a-InGaZnO₄, O atom (neighbours Ga at 1.86 Å (which has 4 O), Ga at 1.88 Å (4 O), Zn at 1.98 Å (4 O); 2.56 Å from the defect) at interstitial H (charge -1; as H on metal; nearest metals Ga at 1.6 Å, Ga at 2.1 Å, Zn at 3.3 Å, In at 3.3 Å and Ga at 3.3 Å) by HSE06 ΔSCF on r2SCAN geometries (remark: not checked against measurements; a learned potential made the glass; usually not the lowest form at this charge; without the cell's charged background, about 0.2 eV higher per unit of positive charge) => O 1s BE shift vs. mean O BE of the defect-free film -0.26 eV